{"compound": "gaseous Cd(NH2)2", "method": "PBE0-D3(BJ)", "Cd-N distance (centre to ligand) [Å]": 2.005, "intrinsic atomic orbital charge on the central Cd [e]": 1.26, "Bader charge on the central Cd [e]": 0.98}